Calculations on the titanium-vacancy pair (Ti(Hf)–V(O)) in ferroelectric orthorhombic hafnium(IV) oxide (charge +1, spin 1/2, on the O site with 4 Hf at a mean 2.18 Å, about C1 symmetry, nucleus: O with 2 Hf at 2.05 to 2.09 Å and 1 Ti at 2.14 Å, 2.14 Å from the atom with the most spin) with HSE06 hybrid DFT (remark: the electron may be partly the host's own) yield a principal component of A(¹⁷O) with the smallest absolute value of -2.94 MHz, a ¹⁷O HFC principal value A_ii (second largest in magnitude) of 3.91 MHz, an oxygen-17 hyperfine interaction tensor eigenvalue farthest from zero of 4.43 MHz and a core contribution to the ¹⁷O Fermi contact term of 0.46 MHz. With HSE06 hybrid DFT, we obtain for strontium incorporated on the zirconium sublattice (Sr(Zr)) in monoclinic zirconium(IV) oxide (charge -1, spin 1/2, about C1 symmetry, nucleus: O with 1 O at 2.09 Å and 4 Zr at 2.20 to 2.44 Å, 2.09 Å from the atom with the most spin) (remark: this charge is never the stable one) a principal component of A(¹⁷O) with the smallest absolute value of -11.6 MHz, a ¹⁷O HFC principal value A_ii (second largest in magnitude) of -12.7 MHz, an oxygen-17 hyperfine interaction tensor eigenvalue farthest from zero of -214 MHz and a core contribution to the ¹⁷O Fermi contact term of 57.8 MHz. With HSE06 hybrid DFT, we obtain for the carbon-carbon pair (C(O)–C(O)) in alpha-aluminum(III) oxide [R-3c] (charge +1, spin 1/2, about C1 symmetry, nucleus: O with 4 Al at 1.84 to 1.98 Å, 3.74 Å from the atom with the most spin) a principal component of A(¹⁷O) with the smallest absolute value of -13.6 MHz, a ¹⁷O HFC principal value A_ii (second largest in magnitude) of -13.6 MHz, an oxygen-17 hyperfine interaction tensor eigenvalue farthest from zero of -23.2 MHz and a core contribution to the ¹⁷O Fermi contact term of 2.25 MHz. With HSE06 hybrid DFT, we obtain for the aluminum-fluorine pair (Al(Ti)–F(O)) in rutile (titanium(IV) oxide) (charge +1, spin 1/2, about C1 symmetry, nucleus: O with 2 Ti at 1.87 to 2.03 Å and 1 Al at 1.93 Å, 2.66 Å from the atom with the most spin) a principal component of A(¹⁷O) with the smallest absolute value of -0.91 MHz, a ¹⁷O HFC principal value A_ii (second largest in magnitude) of -1.18 MHz, an oxygen-17 hyperfine interaction tensor eigenvalue farthest from zero of -16.8 MHz and a core contribution to the ¹⁷O Fermi contact term of 4.28 MHz. With HSE06 hybrid DFT, we obtain for Mn on Hf's site in HfZrO4 [Pc] (polar orthorhombic phase, Hf and Zr in alternate (001) planes, charge +1, spin 2, about C1 symmetry, nucleus: O with 1 Mn at 1.87 Å and 2 Zr at 2.07 to 2.22 Å, 1.87 Å from the atom with the most spin) (remark: a state with opposed spins is lower; the ground state is unsure) a principal component of A(¹⁷O) with the smallest absolute value of -3.45 MHz, a ¹⁷O HFC principal value A_ii (second largest in magnitude) of -4.66 MHz, an oxygen-17 hyperfine interaction tensor eigenvalue farthest from zero of 5.78 MHz and a core contribution to the ¹⁷O Fermi contact term of -0.14 MHz. With HSE06 hybrid DFT, we obtain for scandium incorporated on the hafnium sublattice (Sc(Hf)) in hafnon (hafnium(IV) silicate) (charge +1, spin 1, about C1 symmetry, nucleus: O with 1 Si at 1.60 Å, 1 Hf at 2.19 Å and 1 Sc at 2.29 Å, 2.73 Å from the atom with the most spin) (remark: a lower, rearranged state exists) a principal component of A(¹⁷O) with the smallest absolute value of 2.39 MHz, a ¹⁷O HFC principal value A_ii (second largest in magnitude) of -4.76 MHz, an oxygen-17 hyperfine interaction tensor eigenvalue farthest from zero of -13.8 MHz and a core contribution to the ¹⁷O Fermi contact term of 6.28 MHz. Calculations on zinc incorporated on the yttrium sublattice (Zn(Y)) in cubic yttrium sesquioxide (charge +1, spin 1, on the Y site with 6 O at a mean 2.28 Å, about C2 symmetry, nucleus: O with 1 Zn at 2.00 Å and 3 Y at 2.29 to 2.33 Å, 3.02 Å from the atom with the most spin, mean of 2 alike) with HSE06 hybrid DFT (remark: a lower, rearranged state exists) yield a principal component of A(¹⁷O) with the smallest absolute value of 0.69 MHz, a ¹⁷O HFC principal value A_ii (second largest in magnitude) of 1.03 MHz, an oxygen-17 hyperfine interaction tensor eigenvalue farthest from zero of -6.07 MHz and a core contribution to the ¹⁷O Fermi contact term of 1.98 MHz.